First-principles data

crystal & space group & system & method & remark & result \\
\hline
Sn6AlGaN2 & Amm2 & - & SevenNet-0 (machine-learned potential) & doubtful: it relaxed to a cell whose proportions differ from the given one's by over 8% & enthalpy of formation 0.31 eV atom⁻¹ \\
rhombohedral LiBi₂NbO₆ & R3, rhombohedral & R3 order with 40% unlike pairs & hybrid DFT (HSE06) & doubtful: a label or description may not fit the structure that was computed & calculated Eg 3.40 eV \\
trigonal MgCd₂Zn₃Te₆ & P3m1, trigonal & - & PBEsol+D3(BJ) & - & effective mass of electrons 0.08 m_0 \\
monoclinic Ga₄Al₂N₅P & Cm, monoclinic & - & SevenNet-l3i5 (machine-learned potential) & - & Voigt–Reuss–Hill shear modulus 69.85 GPa; VRH-averaged elastic modulus E 179.7 GPa; ν_VRH 0.286; empirical-model Hv 10.55 GPa; speed of sound (longitudinal, polycrystalline) 6.990 km s⁻¹; transverse acoustic velocity vT in polycrystalline form 3.826 km s⁻¹ \\
monoclinic Ag₂SbGaSe₄ & C2, monoclinic & - & r2SCAN+D4 & - & calculated Eg 0.97 eV \\
orthorhombic Na₂CdBr₄ & Cmmm, orthorhombic & -2.25% uniaxial strain along [001] & Hartree-Fock & - & median of the energy distribution of optical transitions 16.68 eV \\
In3Ga3NP4As & P1 & +0.75% biaxial strain in the (010) plane & hybrid DFT (HSE06) & - & atomic volume 21.6 Å3/atom \\
rhombohedral MoFeIrGe & R3m, rhombohedral & - & PET-OMat-S (machine-learned potential) & - & elastic stiffness c44 63.93 GPa; ν_VRH 0.338; speed of sound (longitudinal, polycrystalline) 4.814 km s⁻¹; transverse acoustic velocity vT in polycrystalline form 2.381 km s⁻¹; θD from the mean sound velocity 329.9 K \\
trigonal TiMoS₂Te₂ & P3m1, trigonal & - & rev-vdW-DF2 & - & enthalpy of formation -0.77 eV atom⁻¹ \\
triclinic C₁₄H₁₆Cu₂N₈S₄ & P-1, triclinic & at 1.5 GPa & r2SCAN+rVV10 & - & largest local magnetic moment (spin contribution) 0.510 μ_B \\
Ru6CoAg & Pm-3 & - & PBEsol+DMFT & - & largest long-lived d-shell local moment in the paramagnetic state 0.765 μ_B; largest instantaneous d-shell magnetic moment 1.661 μ_B; quasiparticle mass enhancement 1.606 \\
rhombohedral SnS₂ & R-3m, rhombohedral & +0.5% biaxial strain in the (10-10) plane & rev-vdW-DF2 & - & ΔE vs. the undeformed cell 0.205 meV per atom; half-trace of the in-plane stress tensor (compression negative) 0.386 GPa \\
C6H8O4 & P1 & - & PBEsol+D3(BJ) & doubtful & effective mass of electrons 2.69 m_0 \\
HgZnSn2Sb4 & Aem2 & - & DFT (PBEsol) & - & enthalpy of formation 0.03 eV atom⁻¹ \\
tetragonal Ni₁₂AlAs₃ & P4/mmm, tetragonal & - & SevenNet-0 (machine-learned potential) & - & min. optical phonon freq. at Γ (imag. as negative) -32.82 1/cm \\
trigonal LiYbCu₂P₂ & P-3m1, trigonal & - & BEEF-vdW & doubtful: differences from other cells or methods may come from unequal k-meshes, smearings or other settings & enthalpy of formation -0.77 eV atom⁻¹ \\